crystal & space group & case & method & remark & result \\
\hline
Ni2TeSe3S3 & P31m & 1 + 1 superlattice & PBEsol+DMFT & - & largest screened d-shell local moment in the paramagnetic phase 0.161 μB; largest instantaneous d-electron local moment 1.106 μB; quasi-particle mass in units of the bare band mass 1.184 \\
Cu3Au-type TiPt3 & - & - & PBEsol+DMFT & - & largest screened d-shell local moment in the paramagnetic phase 0.098 μB; largest instantaneous d-electron local moment 1.554 μB; quasi-particle mass in units of the bare band mass 1.080 \\
La2ZrTiGe2 & P-4m2 & - & PBEsol+DMFT & - & largest screened d-shell local moment in the paramagnetic phase 0.463 μB; largest instantaneous d-electron local moment 1.675 μB; quasi-particle mass in units of the bare band mass 1.143 \\
PdNi2 & P-3m1 & - & PBEsol+DMFT & - & largest screened d-shell local moment in the paramagnetic phase 0.487 μB; largest instantaneous d-electron local moment 1.050 μB; quasi-particle mass in units of the bare band mass 2.779 \\
NbIr3 & P63/mmc & - & PBEsol+DMFT & - & largest screened d-shell local moment in the paramagnetic phase 0.000 μB; largest instantaneous d-electron local moment 1.701 μB; quasi-particle mass in units of the bare band mass 1.009 \\
VSe2 & P-3m1 & - & PBEsol+DMFT & not the ground state & largest screened d-shell local moment in the paramagnetic phase 0.531 μB; largest instantaneous d-electron local moment 1.914 μB; quasi-particle mass in units of the bare band mass 1.525 \\
C15 TaV2 & Fd-3m & - & PBEsol+DMFT & - & largest screened d-shell local moment in the paramagnetic phase 0.208 μB; largest instantaneous d-electron local moment 1.858 μB; quasi-particle mass in units of the bare band mass 1.155 \\
MgRuZn & Amm2 & - & PBEsol+DMFT & - & largest screened d-shell local moment in the paramagnetic phase 0.316 μB; largest instantaneous d-electron local moment 1.414 μB; quasi-particle mass in units of the bare band mass 1.354 \\
Cr6CoRh & Pm-3 & 1 + 1 superlattice & PBEsol+DMFT & - & largest screened d-shell local moment in the paramagnetic phase 0.407 μB; largest instantaneous d-electron local moment 2.032 μB; quasi-particle mass in units of the bare band mass 1.471 \\
MoMnFeGa & F-43m & - & PBEsol+DMFT & - & largest screened d-shell local moment in the paramagnetic phase 0.162 μB; largest instantaneous d-electron local moment 1.912 μB; quasi-particle mass in units of the bare band mass 1.320 \\
hcp Ni & P63/mmc & - & PBEsol+DMFT & - & largest screened d-shell local moment in the paramagnetic phase 0.325 μB; largest instantaneous d-electron local moment 1.040 μB; quasi-particle mass in units of the bare band mass 2.263 \\
ScNi4Au & F-43m & - & PBEsol+DMFT & - & largest screened d-shell local moment in the paramagnetic phase 0.177 μB; largest instantaneous d-electron local moment 1.011 μB; quasi-particle mass in units of the bare band mass 1.702 \\
Hf3Nb3Sn2 & R32 & 1 + 1 superlattice & PBEsol+DMFT & - & largest screened d-shell local moment in the paramagnetic phase 0.190 μB; largest instantaneous d-electron local moment 1.764 μB; quasi-particle mass in units of the bare band mass 1.091 \\
FeCo3Ga2 & Cmmm & - & PBEsol+DMFT & - & largest screened d-shell local moment in the paramagnetic phase 2.545 μB; largest instantaneous d-electron local moment 2.756 μB \\
SrNiSn & C2/m & - & PBEsol+DMFT & - & largest screened d-shell local moment in the paramagnetic phase 0.065 μB; largest instantaneous d-electron local moment 0.931 μB; quasi-particle mass in units of the bare band mass 1.170 \\
MnPtSe2S2 & P2/m & 4 + 4 superlattice & PBEsol+DMFT & - & largest screened d-shell local moment in the paramagnetic phase 3.381 μB; largest instantaneous d-electron local moment 3.592 μB \\
gamma-TiAl & - & - & PBEsol+DMFT & - & largest screened d-shell local moment in the paramagnetic phase 0.309 μB; largest instantaneous d-electron local moment 1.660 μB; quasi-particle mass in units of the bare band mass 1.313 \\
Ir2PtNi & I-4m2 & - & PBEsol+DMFT & - & largest screened d-shell local moment in the paramagnetic phase 0.205 μB; largest instantaneous d-electron local moment 1.057 μB; quasi-particle mass in units of the bare band mass 1.284 \\
ZrTiMn2Co2Ga2 & P-4m2 & 2 + 2 superlattice & PBEsol+DMFT & - & largest screened d-shell local moment in the paramagnetic phase 1.831 μB; largest instantaneous d-electron local moment 2.475 μB; quasi-particle mass in units of the bare band mass 2.240 \\
HfFeIr2Co2AlGa & Pm & 2 + 2 superlattice & PBEsol+DMFT & - & largest screened d-shell local moment in the paramagnetic phase 2.603 μB; largest instantaneous d-electron local moment 2.800 μB \\
CrMnP2 & Pmn21 & - & PBEsol+DMFT & - & largest screened d-shell local moment in the paramagnetic phase 0.724 μB; largest instantaneous d-electron local moment 2.007 μB; quasi-particle mass in units of the bare band mass 1.670 \\
MoN2 & P-6m2 & - & PBEsol+DMFT & - & largest screened d-shell local moment in the paramagnetic phase 0.024 μB; largest instantaneous d-electron local moment 1.658 μB \\
NbS2 & R-3m & - & PBEsol+DMFT & - & largest screened d-shell local moment in the paramagnetic phase 0.133 μB; largest instantaneous d-electron local moment 1.674 μB; quasi-particle mass in units of the bare band mass 1.108 \\
C54 TiGe2 & - & - & PBEsol+DMFT & - & largest screened d-shell local moment in the paramagnetic phase 0.085 μB; largest instantaneous d-electron local moment 1.637 μB; quasi-particle mass in units of the bare band mass 1.114 \\
WC-type RuB & - & - & PBEsol+DMFT & - & largest screened d-shell local moment in the paramagnetic phase 0.062 μB; largest instantaneous d-electron local moment 1.507 μB; quasi-particle mass in units of the bare band mass 1.126 \\
Zr2Mn2GaGeC2 & P3m1 & 2 + 2 superlattice & PBEsol+DMFT & - & largest screened d-shell local moment in the paramagnetic phase 1.068 μB; largest instantaneous d-electron local moment 2.180 μB; quasi-particle mass in units of the bare band mass 2.015 \\
Cu2CrSbTe4 & R-3m & 1 + 1 superlattice & PBEsol+DMFT & - & largest screened d-shell local moment in the paramagnetic phase 3.549 μB; largest instantaneous d-electron local moment 3.727 μB \\
CrCoCuIn & P4/mmm & 2 + 2 superlattice & PBEsol+DMFT & - & largest screened d-shell local moment in the paramagnetic phase 4.039 μB; largest instantaneous d-electron local moment 4.168 μB \\
TaRu2In & Fm-3m & - & PBEsol+DMFT & - & largest screened d-shell local moment in the paramagnetic phase 0.025 μB; largest instantaneous d-electron local moment 1.460 μB; quasi-particle mass in units of the bare band mass 1.152 \\
TaMoC2 & P-6m2 & 1 + 1 superlattice & PBEsol+DMFT & - & largest screened d-shell local moment in the paramagnetic phase 0.071 μB; largest instantaneous d-electron local moment 1.706 μB; quasi-particle mass in units of the bare band mass 1.024 \\
ZrMnZn3Cu & R3m & - & PBEsol+DMFT & - & largest screened d-shell local moment in the paramagnetic phase 2.487 μB; largest instantaneous d-electron local moment 2.963 μB \\
PtRhIn4 & Pmmn & 2 + 2 superlattice & PBEsol+DMFT & - & largest screened d-shell local moment in the paramagnetic phase 0.000 μB; largest instantaneous d-electron local moment 1.103 μB; quasi-particle mass in units of the bare band mass 1.031 \\